Computed values

PbCd5Te3S3 [#1] by PBEsol+D3(BJ) -> ΔE_mix vs. R3 PbCd5S6 and R3 PbCd5Te6 -16.51 meV atom⁻¹